Simulation summary

Si vacancy with added H near the interface of HfO2/SiO2 on Si(001), 3.0 Å into the Si from interface 1, the upper (001) face of Si against SiO2
functional: r2SCAN
remark: one site in one model; a nearby site is lower; a lower state of another sort isn't counted; not checked against measurements
binding energy (positive = bound) relative to interstitial H located 6.5 Å into the Si, with the Fermi level at the Si valence band maximum: 2.01 eV
H binding energy referenced to an interstitial site 6.5 Å inside the Si (Fermi level at the center of the Si bandgap, positive if favorable): 2.39 eV